Computed values

WSSe (space group P-3m1), arsenic incorporated on the sulfur sublattice (As_{S}), 1/8 substitution; MACE-MPA-0 (machine-learned potential) (remark: doubtful: it includes the strain energy of another functional's geometry); energy of substitution: 1.81 eV
In2AlGaSb3As (space group P1), Sn substituting for In (next to 1 As and 3 Sb), 1 in 8; DFT-PBEsol (remark: doubtful); energy of substitution: 0.58 eV